DFT results

crystal	case	method	remark	fraction of carriers in layer 1 from the bottom at a hole density of 0.3×10¹³ cm⁻²	fraction of carriers in layer 2 from the bottom at a hole density of 0.3×10¹³ cm⁻²	fraction of carriers in layer 3 from the bottom at a hole density of 0.3×10¹³ cm⁻²	proportion of carriers residing in layer 1 from the bottom for a total sheet electron density of 0.3×10¹³ cm⁻²	proportion of carriers residing in layer 2 from the bottom for a total sheet electron density of 0.3×10¹³ cm⁻²	proportion of carriers residing in layer 3 from the bottom for a total sheet electron density of 0.3×10¹³ cm⁻²
AbA/CaC/AbA-stacked 3-layer WS2	sites lettered from the bottom, anions in capitals, doped by two symmetric gates, carriers at 300 K, atoms held fixed	rev-vdW-DF2 with spin-orbit coupling	not checked against measurements	0.23	0.55	0.23	0.22	0.55	0.22
3-layer stack of InSe in AbbA CaaC AbbA stacking	sites lettered from the bottom, anions in capitals, doped by two symmetric gates, carriers at 300 K, atoms held fixed	rev-vdW-DF2	not checked against measurements	0.26	0.47	0.26	0.33	0.35	0.33
a 3-layer stack of MoS2 in AbA BcB CaC stacking	sites lettered from the bottom, anions in capitals, doped by two symmetric gates, carriers at 300 K, atoms held fixed	LDA	not checked against measurements	0.14	0.57	0.29	0.43	0.43	0.15